Crystal & Space group & Case & Functional & Remark & Result \\
\hline
tetragonal BaSrZn$_{2}$ & P4/mmm, No. 123 & neutral O$_\text{i}$, 32-atom cell, from the pure elements & HSE06 & doubtful: it includes the strain energy of another functional's geometry & formation energy -3.9 eV \\
trigonal LiGaPb$_{2}$O$_{6}$ & P-31m, No. 162 & (10-10)-oriented surface, 18.7 Å film & HSEsol & - & theoretical smallest direct gap 1.074 eV \\
CoPtCuAl5 & P4mm & - & MACE-MPA-0 (machine-learned potential) & without LO-TO splitting & highest zone-center phonon frequency 339 cm-1 \\
monoclinic BaZnP & C2/m, No. 12 & (100)-oriented surface, 11.4 Å film & HSE06 & doubtful: this k-mesh is coarse for a metal & electron affinity 2.7 eV \\
orthorhombic Sc$_{7}$Ga$_{3}$N$_{2}$ & Cmmm, No. 65 & - & HSE06 & - & density of states within about 0.4 eV of the Fermi level 0.327 states/eV per atom \\
NaLuPd6O8 & Pm-3 & neutral O vacancy, 32-atom cell, from the pure elements & r2SCAN & - & formation energy 3.2 eV \\
Ni4Al & Imma & - & PBEsol & - & density of states within about 0.2 eV of the Fermi level 1.084 states/eV per atom; spin polarisation near the Fermi level -19.73 %; largest spin moment on one atom 0.158 μB \\
Co$_{3}$Pd & - & (0001) thin film, about 8 Å thick, with Cu for the outermost Pd & HSE06 & doubtful & work function 4.5 eV \\